Computed values

When ilmenite-type calcium metastannate is calculated with r2SCANh, the energy of formation is -2.48 eV/atom.
When NbPt2 in Immm is calculated with DFT-r2SCAN, the energy of formation is -0.77 eV/atom.
When AsTe in Fm-3m is calculated with r2SCAN+rVV10, the energy of formation is 0.12 eV/atom.
When La3ScO6 in R-3 is calculated with DFT-HSE06, the energy of formation is -3.57 eV/atom.
We ran DFT-r2SCAN on NbMo in Pm-3m and found that its energy of formation is -0.13 eV/atom.
We ran DFT-r2SCAN on LiMg3Pb2 in Ibam and found that its energy of formation is -0.18 eV/atom.
When potassium tellurate(IV) in P-3 is calculated with DFT-HSE06, the energy of formation is -1.49 eV/atom.
When K4ThO4 in P-1 is calculated with DFT-r2SCAN, the energy of formation is -2.17 eV/atom.
When Y4C2F in R-3m is calculated with DFT-HSE06, the energy of formation is -1.09 eV/atom.
When cadmium niobate in Fd-3m is calculated with DFT-HSE06, the energy of formation is -2.19 eV/atom.
When TiSn7O16 in Immm is calculated with DFT-HSE06, the energy of formation is -1.86 eV/atom.
We ran DFT-HSE06 on Ho2SeS2 in Immm and found that its energy of formation is -2.26 eV/atom.